crystal & symmetry & case & method & bulk modulus [GPa] \\
\hline
LiAlW4Si7N16 & R3m & - & r²SCAN & 122 \\
NbMoSi2N5 & P3m1 & - & r²SCAN & 110 \\
AlSF & I-4m2 & - & r²SCAN & 104 \\
Tl2SiO3 & Cmc21 & - & r²SCAN & 21 \\
Ta2V4O9 & P-3c1 & - & r²SCAN+U & 175 \\
K2TiOS2 & P21/c & - & r²SCAN+rVV10 & 27 \\
Cs3CuSiSe4 & Cm & - & r²SCAN & 17 \\
NaBa4Y2B8O18IBr2 & P42nm & - & r²SCAN & 52 \\
Bi2GaAsTe6 & R3 & - & r²SCAN+rVV10 & 24 \\
Nd2WO6 & P2/c & - & r²SCAN+U & 150 \\
Li3SnTe & P4/nmm & - & PBEsol & 32 \\
In2SnSb2Te2 & R-3m & ISPIN = 1 & r²SCAN & 36 \\
MnCu7 & Fm-3m & - & r²SCAN & 149 \\
K8Ag4InAl3As8 & Pccm & - & r²SCAN+rVV10 & 34 \\
Hf3Zr2NbN6 & C2/m & - & r²SCAN & 276 \\
V6ON5 & P-62m & - & PBEsol & 352 \\
Ca2Hf2ON3 & R-3m & - & r²SCAN & 183 \\
YTh3C2As2 & R-3m & - & PBEsol & 122 \\
NbI4 & Cmc21 & - & r²SCAN+D4 & 14 \\
Cu2CdSnTe3S & Cm & - & r²SCAN+rVV10 & 56 \\
Cs2In2O3 & Pnc2 & - & r²SCAN+rVV10 & 50 \\
Zn2SiS2 & R3m & - & r²SCAN & 80 \\
TlAgZn2As2Se4S2 & I222 & - & r²SCAN & 32 \\
NaCaTa2O4F & P-6c2 & - & r²SCAN & 139 \\
RbBaSb & Pnma & - & r²SCAN & 17 \\
Zn4Se3S & P-43m & - & r²SCAN & 68 \\
Zr3Mo2Ge3 & P63/mcm & - & r²SCAN & 161 \\
TiReTcTe & P4/nmm & - & r²SCAN & 226 \\
Be3GeP2Te2 & P-4m2 & - & r²SCAN+rVV10 & 76 \\
Ag2ZnTiTe4 & I-42m & - & r²SCAN & 46 \\
VWReSe3S3 & P63 & - & r²SCAN+rVV10 & 52 \\
BeMoOF4 & P4/n & - & r²SCAN+U+rVV10 & 64 \\